Task: estimate the DFT-PBEsol result for a free-standing 2D crystal of SeTeZr (in-plane uniaxial ε = +1.6%, ⊥ shortest lattice translation).
Answer: mean nearest-neighbour distance 2.736 angstrom, out-of-plane distance between the outermost atoms 3.362 angstrom, shortest bond length from Te to its first coordination sphere 2.896 angstrom, longest Te bond length in the first coordination shell 2.910 angstrom and transverse in-plane strain ε_trans -0.282 %

Task: estimate the PBE+D3(BJ) result for trigonal elemental selenium ((0001) biaxial strain, ε_∥ = +1%, ε_⊥ = 0).
Answer: mean nearest-neighbour distance 2.440 angstrom, shortest bond length from Se to its first coordination sphere 2.440 angstrom and longest Se bond length in the first coordination shell 2.440 angstrom

Q: What does DFT-PBEsol give for GaHf (P-6m2, hexagonal) (using the HfZr cell parameters)?
A: The mean nearest-neighbour distance is 3.121 angstrom and the average nearest-neighbor distance at the 12-coordinate Ga site is 3.146 angstrom.

Task: estimate the DFT-PBEsol result for O5TiW (Pmc21, orthorhombic) (+1.5% [001]/[010] shear strain).
Answer: mean nearest-neighbour distance 1.790 angstrom, shortest bond length from W to its first coordination sphere 1.720 angstrom and longest W bond length in the first coordination shell 1.881 angstrom

Task: estimate the DFT-PBE result for GeO8SiW2 (Pmmm, orthorhombic) (+6.75% [001]/[100] shear strain).
Answer: mean nearest-neighbour distance 1.888 angstrom, shortest bond length from O to its first coordination sphere 1.831 angstrom and longest O bond length in the first coordination shell 2.035 angstrom

Q: What does DFT-PBE give for rock-salt ScN (Fm-3m) (-2.25% biaxial strain in the (001) plane, other dimensions held)?
A: The mean nearest-neighbour distance is 2.202 angstrom, the shortest bond length from N to its first coordination sphere is 2.202 angstrom and the longest N bond length in the first coordination shell is 2.253 angstrom.

Task: estimate the PBE+D3(BJ) result for S5Se3Sn3Ti (P3m1, trigonal) (under uniaxial strain of -1.2% in the [1-100] direction) (remark: doubtful: the cells may differ in a second way, such as a distortion that only some of them made, so their differences needn't come from the stated change).
Answer: mean nearest-neighbour distance 2.559 angstrom

Q: What does DFT-PBE give for As2O5Si (Cmc21, orthorhombic) (using the Sb2SiO5 cell parameters)?
A: The mean nearest-neighbour distance is 1.732 angstrom.

Task: estimate the DFT-r2SCAN result for Bi6Nb5Ta (Cm, monoclinic) (using the TaNb5Sb6 cell parameters).
Answer: mean nearest-neighbour distance 2.804 angstrom and average nearest-neighbor distance at the 6-coordinate Bi site 2.805 angstrom

Q: What does DFT-r2SCAN give for LaCd4 (I4/mmm) (+3.6% shear strain between [100] and [001])?
A: The mean nearest-neighbour distance is 2.922 angstrom, the shortest bond length from Cd to its first coordination sphere is 2.736 angstrom and the longest Cd bond length in the first coordination shell is 3.266 angstrom.

Task: estimate the DFT-PBE result for GaHfHg (P-6m2, hexagonal) (using the HfAuGa cell parameters).
Answer: mean nearest-neighbour distance 2.734 angstrom and average nearest-neighbor distance at the 3-coordinate Hg site 2.587 angstrom

Task: estimate the DFT-PBEsol result for ordered In0.5Ga0.5P (Pmn21, orthorhombic) (+4.5% [001]/[100] shear strain).
Answer: mean nearest-neighbour distance 2.394 angstrom, shortest bond length from Ga to its first coordination sphere 2.345 angstrom and longest Ga bond length in the first coordination shell 2.414 angstrom

Task: estimate the DFT-PBE result for Ba3HfO9Ti2 (P4/mmm, tetragonal) (+2% strain along [001], no Poisson relaxation).
Answer: mean nearest-neighbour distance 2.200 angstrom, shortest bond length from Hf to its first coordination sphere 2.047 angstrom and longest Hf bond length in the first coordination shell 2.177 angstrom

Q: What does DFT-PBEsol give for As3In2PSb2 (Pmm2, orthorhombic) (+3.38% [010]/[001] shear strain)?
A: The mean nearest-neighbour distance is 2.694 angstrom, the shortest bond length from Sb to its first coordination sphere is 2.668 angstrom and the longest Sb bond length in the first coordination shell is 3.193 angstrom.

Task: estimate the DFT-PBEsol result for wurtzite HgTe (P63mc) (on the lattice of CdTe).
Answer: mean nearest-neighbour distance 2.810 angstrom and average nearest-neighbor distance at the 4-coordinate Hg site 2.812 angstrom

Q: What does DFT-PBE give for NbO6Sr2Zr (P4/mmm, tetragonal) (using the Sr2ZrMnO6 cell parameters)?
A: The mean nearest-neighbour distance is 2.162 angstrom and the average nearest-neighbor distance at the 6-coordinate Nb site is 2.001 angstrom.

Task: estimate the DFT-PBE result for Nb6C5 (C2/m) (on the lattice of Mo6C5).
Answer: mean nearest-neighbour distance 2.127 angstrom and average nearest-neighbor distance at the 5-coordinate Nb site 2.175 angstrom

Q: What does DFT-PBEsol give for Al2Ru (P-3m1, trigonal) (using the CoAl2 cell parameters)?
A: The mean nearest-neighbour distance is 2.493 angstrom and the average nearest-neighbor distance at the 6-coordinate Ru site is 2.493 angstrom.

Task: estimate the DFT-r2SCAN result for BN2Sc (R3m, rhombohedral) (using the InBN2 cell parameters).
Answer: mean nearest-neighbour distance 1.723 angstrom and average nearest-neighbor distance at the 4-coordinate Sc site 2.045 angstrom

Q: What does PBE+D3(BJ) give for ordered MoS1.25Se0.75 (Pm, monoclinic) ((001) biaxial strain, ε_∥ = +1.6%, ε_⊥ = 0)?
A: The mean nearest-neighbour distance is 2.439 angstrom, the shortest bond length from Se to its first coordination sphere is 2.529 angstrom and the longest Se bond length in the first coordination shell is 2.543 angstrom.

Task: estimate the DFT-PBEsol result for ordered Sc0.5In0.5N (C2/m, monoclinic) ((001) biaxial strain, ε_∥ = +1%, ε_⊥ = 0).
Answer: mean nearest-neighbour distance 2.268 angstrom, shortest bond length from Sc to its first coordination sphere 2.248 angstrom and longest Sc bond length in the first coordination shell 2.299 angstrom

Task: estimate the PBE+D3(BJ) result for BBiInN (Cm, monoclinic) (using the InBNSb cell parameters).
Answer: mean nearest-neighbour distance 1.803 angstrom and average nearest-neighbor distance at the 2-coordinate Bi site 2.402 angstrom

Task: estimate the DFT-PBE result for Ge2Hg3K2S8 (C2, monoclinic) (+1.12% [001]/[010] shear strain).
Answer: mean nearest-neighbour distance 2.413 angstrom, shortest bond length from Ge to its first coordination sphere 2.189 angstrom and longest Ge bond length in the first coordination shell 2.283 angstrom

Task: estimate the DFT-PBEsol result for KLaO6Ru2 (P4/mmm, tetragonal) (+1.2% [110]/[001] shear strain).
Answer: mean nearest-neighbour distance 2.089 angstrom, shortest bond length from O to its first coordination sphere 1.861 angstrom and longest O bond length in the first coordination shell 1.995 angstrom